Simulation summary

- ThNiAs2 (P4/nmm): r2SCAN weight gain in the first step of magnesium uptake 2.8 %
- Ga8BiAs7 (F-43m): r2SCAN weight gain in the first step of magnesium uptake 19.8 %
- Zr6ZnTl (Pm-3): r2SCAN weight gain in the first step of magnesium uptake 5.9 %
- TiNi6Cu (P4/mmm): r2SCAN weight gain in the first step of magnesium uptake 7.9 %